First-principles data

Task: estimate the r²SCAN+rVV10 result for a substitutional Zn impurity at the Al site (Zn_Al) in Al4AsSb3 (space group P-43m) (atomically ordered alloy).
Answer: distance between Zn and its nearest neighbor As in the 0 charge state 2.45 Å and off-center distance of the Zn dopant, charge state 0 0.10 Å